First-principles data

the reaction Al(hfac)(CH3)* → Al(hfac)* + CH3* on Ru(0001), hfac: hexafluoroacetylacetonate by harmonic transition-state theory on RPBE//rev-vdW-DF2 -> log10 of the forward rate constant in s⁻¹ (200 °C) 0.2, log10 of the forward rate constant in s⁻¹ (300 °C) 2.2, log10 of the forward rate constant in s⁻¹ (400 °C) 3.6, log10 of the backward rate constant in s⁻¹ (300 °C, per site at unit coverages) 7.5